formula, space group, theory, remark, result
Bi2Mn3Zr3, R32, r2SCAN, doubtful: it includes the strain energy of another functional's geometry, E_form -0.01 eV atom⁻¹
ordered CuCd0.5Zn0.5O2, P4/mmm, PW91, -, "near-Fermi-level density of states (DOS, window half-width ≈ 0.2 eV) 0.490 states/eV per atom"
sodium tetrafluoroscandate, R-3m, PBEsol, -, static dielectric constant ε0 13.3
ordered Sn0.5Ge0.5BiSbSe4, P2, PBE, -, density ρ 6.047 g/cm³; mean NN distance 2.747 Å; cell parameter a 7.084 Å; b lattice parameter 8.596 Å; lattice parameter c 7.097 Å; conventional unit cell angle β 109.3 deg